When Ge_In in LiCuIn2Se4 [I-42m, #121] (1 in 8) is calculated with PBEsol, the substitution energy is 1.22 eV.

We ran r2SCAN on MgYCu4 [F-43m, #216] and found that its D(E) averaged from about 0.4 eV below to about 0.4 eV above E_F is 0.428 states/eV per atom.

When V_Ir^× (site 1 of 2) in Ir2Ni [Pnma, #62] (24-atom cell, Ir-rich) is calculated with PBEsol, the ΔE_f is 1.73 eV.

When a neutral S interstitial in CaGaAlS4 [Cmcm] (56-atom cell) is calculated with B1WC, the calculated maximum bandgap in the neighbourhood of the Fermi energy is 2.893 eV and the calculated energy of the lowest unoccupied state relative to the highest occupied state is 2.893 eV.

We ran SOGGA on a slab cut parallel to the (10-10) plane of La3Pt2NiSn3 (about 13 Å thick (on the ordered crystal's own axes), with Lu for the outermost La) and found that its calculated E_gap is 0.00 eV.

We ran rVV10 on the BaMg2Ge2 (100) surface [I4/mmm, #139] (4.6 Å film) and found that its D(E) averaged from about 0.2 eV below to about 0.2 eV above E_F is 0.383 states/eV per atom.

We ran HSE06 on the Zr2Ni4GaSb (10-10) surface [P-3m1, #164] (7.1 Å film) and found that its calculated E_gap is 0.00 eV.

When a slab cut parallel to the (110) plane of In2Te (about 12 Å thick, with Tl for the outermost In) is calculated with rMS-RPBEl, the electron work function is 3.94 eV.